Calculated properties

TiGe₃ (space group P1̄) | DFT (r2SCAN) | atomic volume 17.6 Å³ per atom
GaNaSe₂ (space group I4/mcm) | r2SCAN+rVV10 | atomic volume 22.6 Å³ per atom
AlCrV₇Hf₃ (space group P3m1) | DFT (r2SCAN) | atomic volume 16.2 Å³ per atom
RuNaRbO₄ (space group P6̄c2) | DFT (r2SCAN) | atomic volume 15.2 Å³ per atom